Simulation summary

crystal  space group  case  functional  remark  ¹⁷⁷Hf Fermi contact hyperfine interaction [MHz]  dipolar ¹⁷⁷Hf hyperfine coupling constant T (A∥ = a$_{iso}$ + 2T) [MHz]
ordered Hf$_{0.5}$Zr$_{0.5}$O$_{2}$  Pc  Sc$_{\mathrm{Hf}}$-Sc$_{\mathrm{Hf}}$ complex, polar orthorhombic phase, Hf and Zr in alternate (001) planes, charge -1, spin 1/2, about C1 symmetry, nucleus: Hf with 7 O at 2.03 to 2.28 Å, 4.67 Å from the atom with the most spin  PBEsol on HSE06 geometries  this charge is never the stable one; the isotropic part lacks core polarization  3.82  1.60
monoclinic HfO2  P21/c  Lu on Hf's site next to Ta on Hf's site, charge -1, spin 1/2, about C1 symmetry, nucleus: Hf with 7 O at 2.01 to 2.27 Å, 3.39 Å from the atom with the most spin  r2SCAN on HSE06 geometries  hardly checked against measurements for such a metal; the isotropic part lacks core polarization  2.58  0.58
HfSiO4  I41/amd  N on O's site next to N on O's site, charge -1, spin 1/2, about C1 symmetry, nucleus: Hf with 7 O at 2.11 to 2.29 Å and 1 N at 2.14 Å, 2.14 Å from the atom with the most spin  HSE06  this charge is never the stable one; the isotropic part lacks core polarization  -21.5  1.09